cesium tantalum fluoride (CsTaF3) in Pm-3m, No. 221 by SevenNet-l3i5 (machine-learned potential) → Hill-averaged shear modulus GH 21.98 GPa, VRH-averaged elastic modulus E 60.11 GPa, elastic constant C11 166.9 GPa, elastic constant C12 29.63 GPa, elastic constant C44 7.68 GPa, highest phonon frequency at q = 0 for the cell used in the calculation 433.2 1/cm
intermetallic Li3CeBi2 in P-3m1, No. 164, +1.5% biaxial strain in (10-10), no Poisson relaxation by PET-OMat-S (machine-learned potential) → E(ε) − E(0) 2.908 meV per atom, average in-plane stress (tensile positive) 1.236 GPa
hafnium nitride (Hf4N) in Pm-3m, No. 221, -2.25% [001] uniaxial strain by SCAN+rVV10 → cell volume per atom 17.4 Å³ per atom
α-B in R-3m, at 10 GPa by r2SCAN → calculated minimum vertical band gap 1.792 eV; vs measured: B (amorphous): smallest direct gap 2.08 eV (298 K, onset of direct absorption, tentative assignment, 0.37 um film, optical absorption)
cubic barium fluoride, relaxed from the fluorite structure by HSE06+BSE → binding energy of the first direct exciton 1.279 eV, lowest dipole-allowed exciton energy 7.580 eV, RI at 589 nm (incl. excitons) 1.623; vs measured: refractive index 1.475 (cubic, at 589 nm)
Li2O in Pnma, +2.4% biaxial strain in the (001) plane by HSE06 → calculated minimum vertical band gap 7.242 eV
Ca3As2P in P-62m, No. 189 by TM → cell volume per atom 25.1 Å³ per atom
In2Al2N3Sb in Pmm2, No. 25 by HSE06 → calculated band gap 0.00 eV
intermetallic W2TaAl3 in Cmmm, No. 65 by PET-OMat-S (machine-learned potential) → formation energy from the elements -0.07 eV atom⁻¹
K2NiF4-type Sr2MnO4 by LDA (remark: not the ground state) → average DOS within approximately ±0.2 eV of the Fermi level 0.235 states/eV per atom, electron spin polarization in an energy window around EF 94.56 %, maximum spin magnetic moment on a single atom 2.544 μB; vs measured: ordered moment 2.42 μB (K2NiF4 type, for Mn, along c, neutron diffraction)
HfSeTe in P63mc, No. 186 by r2SCAN+D3(BJ) → density ρ 7.463 g/cm3, mean nearest-neighbour distance 2.740 angstrom, lattice parameter a 3.867 angstrom, lattice constant c 13.23 angstrom, avg. NN distance at the Hf site (6 neighbors) 2.776 angstrom
Li2CrOCl5 in Cm by rev-vdW-DF2+U → magnetization M 0.11 μ_B/atom